{"compound": "wurtzite SiC", "system": "wurtzite input cell", "method": "PET-OMAD-S (machine-learned potential)", "energy relative to the R3m structure [meV/atom]": 4.44}